Calculated properties

Compound & System & Theory & Remark & Sc 2p binding energy shift from the defect-free crystal in the initial-state approximation, for one atom 2.8 Å from the defect centre (lower value of 2 site types at this distance) [eV] & Initial-state chemical shift of the scandium 2p binding energy, referenced to the perfect lattice, for the atom with the higher value of 2 distinct kinds lying 2.8 Å from the centre of the defect [eV] & ΔE$_B$(Sc 2p) w.r.t. perfect bulk (initial-state approx., 1 atom, 3.2 Å from defect center) [eV] & ΔE$_B$(Sc 2p) w.r.t. perfect bulk (initial-state approx., 1 atom, 3.5 Å from defect center) [eV] & Sc 2p binding energy shift from the defect-free crystal in the initial-state approximation, for one atom 3.6 Å from the defect centre (lower value of 2 site types at this distance) [eV] & Initial-state chemical shift of the scandium 2p binding energy, referenced to the perfect lattice, for the atom with the higher value of 2 distinct kinds lying 3.6 Å from the centre of the defect [eV] \\
\hline
cubic Sc$_2$O$_3$ & (V$_{\mathrm{O}}$–Mg$_{\mathrm{Sc}}$) defect complex, q = +1, 6-fold coordinated Sc site, host Sc–O bond lengths 2.08–2.16 Å & r2SCAN & such values missed their lab check, which had only other elements & 0.10 & 0.22 & 0.21 & 0.17 & 0.15 & 0.24 \\